Computed values

* zinc-blende InP (space group F-43m), B on In's site next to interstitial H, charge -1, C3v symmetry: HSE06 at r2SCAN's lattice (remark: the defect has a further local mode, which wasn't calculated) length of the B–H bond at the defect center in a supercell of 64 lattice sites with single-k-point sampling 1.212 Å